Task: estimate the GGA-PBEsol result for Na4In3RhSe8 (space group R-3m).
Answer: shear modulus (Hill average) 25.77 GPa, Young's modulus (Hill average) 64.90 GPa, elastic constant C11 97.54 GPa, elastic constant C12 31.94 GPa, elastic constant C13 24.12 GPa and elastic constant C33 61.16 GPa

Q: What does HSE12 give for a neutral oxygen interstitial defect in Fe3LaGe2 (space group P6_3/mmc) (36 atoms/cell)?
A: The spin polarisation near the Fermi level is -13.08 % and the largest spin moment on one atom is 3.116 μB.